Computed values

Compound; Symmetry; System; Functional; Remark; Mean electron effective mass [m_e]; measured
monoclinic GeSi7; Cm, No. 8; on the lattice of SnSi7; PBEsol; doubtful; 0.27; -
Mg3Cd2O5; I4/mmm; -1.2% biaxial strain in the (100) plane; PBEsol; -; 0.23; -
K2Sb4S7; C2/c; -; r²SCAN; -; 0.68; -
monoclinic SnSiO4; P21/c, No. 14; -2.4% biaxial strain in the (001) plane; r²SCAN; -; 0.33; -
tetragonal Mg2STe; P4/mmm, No. 123; at 8 GPa; GLLB-SC; -; 0.31; -
Na2Cu2SeTe; P4mm; -; LDA; doubtful: the gap is so narrow that the bands may be inverted; 0.06; -
PbB2SnO6; R-3; -; PBEsol; -; 0.52; -
hexagonal MoSSe; P63mc, No. 186; +1.6% uniaxial strain along [1-100], other dimensions held; LDA; doubtful; 0.55; -
löllingite (FeAs2); -; -; PBEsol; doubtful: the gap is so narrow that the bands may be inverted; 1.37; -
monoclinic ZrSnO4; Pc, No. 7; -; PBEsol; -; 0.53; -
cubic Ca2HfSnO6; Fm-3m, No. 225; on the lattice of Sr2HfSnO6; PBE; -; 0.35; -
trigonal W4S3Se5; P3m1, No. 156; +1% biaxial strain in the (0001) plane; LDA; doubtful; 0.54; -
orthorhombic AlB3N4; Imm2, No. 44; -; GFN1-xTB (tight binding); doubtful: it relaxed to a cell whose proportions differ from the given one's by over 8%; 1.22; -
rutile TiO2; P42/mnm, No. 136; +3% shear strain between [001] and [100]; PBEsol; doubtful; 0.82; unstrained TiO2 (anatase, I41/amd): electron mass = 1 m_e (smallest effective mass, slightly oxygen-deficient)
orthorhombic SnGeSe2; Pmc21, No. 26; +0.75% biaxial strain in the (001) plane; rev-vdW-DF2; -; 0.25; -
tetragonal PbAl2HfO6; P4/mmm, No. 123; at 6 GPa; PBEsol; -; 0.48; -
InGaAlP3; Cm; -1.5% uniaxial strain along [010]; RPBE; doubtful; 0.13; -
orthorhombic Ba2TiPbO6; Amm2, No. 38; +3% biaxial strain in the (001) plane, other dimensions held; LDA+U; -; 0.47; -
orthorhombic HfSn3O8; Cmmm, No. 65; at 3 GPa; r²SCAN; -; 0.24; -
orthorhombic YGa3InN5; Imm2, No. 44; -; r²SCAN; -; 0.37; -
tetragonal Ba2ZrSnO6; P4/mmm, No. 123; -1.2% biaxial strain in the (001) plane; PBEsol; -; 0.32; -
Na3LiNb4O12; C2; -; r2SCAN+D3(BJ)-ATM; -; 2.94; -
trigonal SiSn; P3m1, No. 156; -1.5% biaxial strain in the (0001) plane; PBEsol; doubtful: the gap is so narrow that the bands may be inverted; 0.17; -
monoclinic W2Mo2SSe7; Pm, No. 6; +4.5% biaxial strain in the (001) plane, other dimensions held; GFN1-xTB (tight binding); doubtful: it relaxed to a cell whose proportions differ from the given one's by over 8%; 0.90; -